According to r2SCAN+rVV10, orthorhombic KAg3Br6 in Cmmm, no. 65 has a reflectivity (450 nm) of 8 %, a reflectivity (550 nm) of 13 %, a reflectivity (633 nm) of 22 % and a reflectivity (650 nm) of 23 %.